First-principles data

Within r2SCAN meta-GGA, OsRb2F6 (P-3m1) is found to have an E_coh (SOC) of 4.16 eV/atom.

InMnLaTe3 (Cmcm) was studied in HSE06 hybrid DFT, where its calculated bandgap equals 1.5 eV.

C14H9IN2 (P-1) was studied in r2SCAN+rVV10, where its bulk modulus K equals 13 GPa.

C14 Ru2Lu was studied in r2SCAN meta-GGA, where its rigidity modulus equals 49.0 GPa, its modulus of elasticity in tension equals 135 GPa, its Poisson ratio (ν) equals 0.38, its mass per unit volume equals 12.3 g/cm^3, its modulus of hydrostatic compression equals 190 GPa and its universal anisotropy index A^U equals 0.05.

Within r2SCAN meta-GGA, ZnAuIrHf (I-4m2) is found to have a reflectance trough wavelength of 400 nm and a R_min at the reflectivity dip of 47 %.

Within r2SCAN meta-GGA, VNi12Si3 (P4/mmm) is found to have a mean net atomic charge of V from Bader analysis of 1.17 e, a mean net atomic charge of Ni from Bader analysis of -0.20 e and a mean net atomic charge of Si from Bader analysis of 0.42 e.

Within r2SCAN meta-GGA, AlAgTi2 (P4/mmm) is found to have a mean Bader basin volume V_Bader of Ti of 12.6 Å3, a mean Bader basin volume V_Bader of Ag of 24.2 Å3 and a mean Bader basin volume V_Bader of Al of 16.9 Å3.

Within r2SCAN+U, PtFe2Ba4O10 (Cmce) is found to have a cell volume per atom of 15 Å³/atom.